First-principles data

| Formula | Space group | Case | Functional | Remark | Result |
|---|---|---|---|---|---|
| B2 MnNi | - | (110) surface, 12.2 Å film | DFT-PBEsol | - | average nearest-neighbor distance 2.449 Å; film thickness measured between the outermost atomic centers 10.28 Å; shortest interatomic distance d_min 2.374 Å |
| wurtzite AlAs | - | neutral vacancy on the Al sublattice (V_Al), 72-atom cell | DFT-r2SCAN | doubtful: the moment doesn't fit the electron count, so bands are partly filled on this k-mesh | net μ_spin per cell 1.5 μB; largest atomic spin magnetic moment 0.290 μB |
| CdMg4O5 | Immm, no. 71 | - | DFT-PBEsol | - | V/N 10.2 Å^3/atom |
| SnSiO4 | Pmmm | - | DFT-r2SCAN | - | frequency of the highest optical mode at Γ in the computed cell 936.1 cm⁻¹ |
| NbZrCN | R3m, no. 160 | neutral C on the N site (C_N), 28-atom cell | DFT-r2SCAN | - | average outward displacement of the defect's nearest neighbors -0.035 Å; maximum host-atom displacement 0.056 Å |
| MoGeSi | I4mm, no. 107 | (110) surface, 9.2 Å film | vdW-DF-C09 | - | density of states within about 0.2 eV of the Fermi energy 0.538 states/eV per atom |
| TiSi | Cmmm, no. 65 | (010) surface, 10.3 Å film | DFT-r2SCAN | - | work function Φ 3.65 eV |
| fcc Ag | - | substitutional Cu (Cu_Ag), 1 in 27 | DFT-PBEsol | doubtful | density of states within about 0.4 eV of the Fermi energy 0.267 states/eV per atom |